LiOH in P4/nmm was studied in hybrid DFT (HSE06), where its high-frequency dielectric constant ε_∞ equals 2.16, its optical refractive index equals 1.47, its birefringence equals 0.020, its reflectivity below the band gap equals 0.036 and its α_e equals 1.70 Å³ per formula unit. In experiments on LiOH (P4/nmm), the refractive index is 1.464.